Calculated properties

DFT-LDA run on monoclinic Mg2Cd2Zn2Se5S (C2, no. 5) finished: conduction-band effective mass = 0.12 mₑ
CAM-B3LYP run on monoclinic Ca2Li8As3P (Pm, no. 6) (remark: doubtful: it includes the strain energy of another functional's geometry) finished: mixing energy relative to CaLi4P2 and CaLi4As2 in the R-3m structure = 2.070 meV/atom
r²SCAN run on tetragonal AgCu2MnSe4 (I-42m, no. 121), S_Se center, doped with 25% sulfur finished: density of states within about 0.4 eV of the Fermi energy = 0.509 states/eV per atom, spin polarization near the Fermi level = 46.98 %, M_tot per cell = 2.026 Bohr magnetons, maximum site-projected spin moment = 3.196 Bohr magnetons
HSE12 run on tetragonal Ta2W3 (P4/mmm, no. 123), (101) slab, film 12.5 angstroms in thickness finished: theoretical electronic band gap = 0.00 eV
GGA-PBEsol run on tetragonal Ti4TaAl5 (P4/mmm, no. 123) (remark: without LO-TO splitting) finished: top zone-centre optical mode = 318 cm⁻¹
TASK run on orthorhombic CsGaBr4 (cesium tetrabromogallate) (Pnma, no. 62), (100) slab, film 12.2 angstroms in thickness finished: electron affinity χ = 2.20 eV
HSE run on InGa2Al2N5 (Imm2), neutral In-on-Ga antisite, 30-atom cell, from the pure elements finished: energy of formation = 1.58 eV
r²SCAN+D3(BJ) run on tetragonal LaCuPdSb2 (P4/nmm, no. 129), B_i^{0} center, 40-site supercell finished: density of states within about 0.4 eV of the Fermi energy = 0.329 states/eV per atom
BEEF-vdW run on cubic hafnium(IV) nitride (I-43d, no. 220), Li_Hf center, substituted fraction x = 1/12 (remark: doubtful) finished: substitution energy = 5.68 eV
HSE run on orthorhombic VMo11 (Immm, no. 71) finished: density of states within about 0.4 eV of the Fermi energy = 0.432 states/eV per atom
SG4 run on InAlN2 (R3m), As substituting for N (next to 1 Al and 3 In), 1 in 16 finished: substitution energy = 3.74 eV
r²SCAN run on Ni3P, (001) film, about 10 Å thick, with Pt for the outermost Ni finished: E_vac − E_F = 4.59 eV
PET-OMat-S (machine-learned potential) run on monoclinic Y6BiSe5 (C2/m, no. 12) finished: cell volume per atom = 25.3 Å³ per atom
HSE12 run on monoclinic TiAgIn (C2/m, no. 12), (100) slab, film 7.1 angstroms in thickness finished: total magnetic moment per atom = 0.31 μB/atom
r²SCAN run on cubic Zr4Ag3Pd5Sn4 (P-43m, no. 215) finished: ΔE_f = -0.51 eV atom⁻¹
SOGGA run on orthorhombic Mn2Fe2Co (Fmmm, no. 69), (010) slab, film 5.9 angstroms in thickness (remark: doubtful) finished: E_vac − E_F = 4.77 eV